Simulation summary

| compound | symmetry | system | method | largest shift of a host atom [Å] |
|---|---|---|---|---|
| Sc$_{4}$Y$_{3}$N$_{7}$ | #12 | neutral F interstitial (F$_{\mathrm{i}}$), 42-atom host supercell | r²SCAN | 0.341 |
| TiO$_{2}$-II | #60 | neutral Li interstitial (Li$_{\mathrm{i}}$), 24-atom host supercell | PBEsol | 0.179 |
| Sn$_{2}$Si$_{4}$C$_{5}$Ge | #156 | neutral H interstitial (H$_{\mathrm{i}}$), 36-atom host supercell | r²SCAN | 0.193 |
| ZrWN2 | P-6m2 | neutral Zr interstitial, 32-atom cell | PBEsol | 0.327 |
| Ba2AlTaO6 | P4/mmm | neutral O interstitial, 30-atom cell | LDA | 0.686 |
| antifluorite Na$_{2}$S | #225 | neutral S self-interstitial (S$_{\mathrm{i}}$), 48-atom host supercell | PBE | 1.031 |
| LiCaSb | #129 | neutral Ca self-interstitial (Ca$_{\mathrm{i}}$), +1% biaxial strain in the (001) plane of the ordered structure, 24-atom supercell | PBEsol | 3.230 |
| WTiSi$_{2}$ | #44 | neutral O interstitial (O$_{\mathrm{i}}$), 32-atom host supercell | PBE | 1.055 |
| rutile MoO2 | P42/mnm | neutral O interstitial, 24-atom cell | PBE | 0.478 |
| B4NP3 | Pmm2 | neutral B interstitial, 32-atom cell | PBE | 1.399 |
| MgZnSe$_{2}$ | #156 | neutral Zn self-interstitial (Zn$_{\mathrm{i}}$), 36-atom host supercell | PBEsol | 0.104 |
| ScInGaN3 | P3m1 | neutral Ga interstitial, 24-atom cell | PBE | 0.443 |
| W2C | P-31m | neutral W interstitial, 27-atom cell | r²SCAN | 1.537 |
| Na$_{2}$Te | #225 | neutral Na self-interstitial (Na$_{\mathrm{i}}$), 24-atom host supercell | PBEsol | 0.131 |
| ZrSSe | #156 | neutral F interstitial (F$_{\mathrm{i}}$), 27-atom host supercell | r2SCAN+D3(BJ) | 0.889 |
| Hf3ZrO8 | I-42m | neutral O vacancy (4-fold site), 24-atom cell | PBEsol | 0.109 |
| Al$_{5}$P$_{2}$As$_{3}$ | #160 | neutral O interstitial (O$_{\mathrm{i}}$), 40-atom host supercell | r²SCAN | 0.386 |
| InAl$_{3}$N$_{4}$ | #8 | neutral H interstitial (H$_{\mathrm{i}}$), 32-atom host supercell | PBEsol | 0.832 |
| Ge$_{5}$Si$_{2}$C$_{5}$ | #6 | neutral C vacancy (V$_{\mathrm{C}}$) (site 5 of 5), 24-atom host supercell | PBEsol | 0.365 |
| ScIn$_{2}$GaN$_{4}$ | #156 | neutral H interstitial (H$_{\mathrm{i}}$), 32-atom host supercell | PBEsol | 0.243 |
| Ti5Te4 | I4/m | neutral Ti interstitial, 27-atom cell | PBE | 0.262 |
| Ga$_{2}$ScInO$_{6}$ | #146 | neutral Ga self-interstitial (Ga$_{\mathrm{i}}$), 40-atom host supercell | PBEsol | 0.424 |
| ZrAl3-type Pd3Tl | I4/mmm | neutral H interstitial, 32-atom cell | r²SCAN | 0.019 |
| Cu$_{2}$AlGaS$_{4}$ | #164 | neutral F interstitial (F$_{\mathrm{i}}$), 32-atom host supercell | PBE | 0.181 |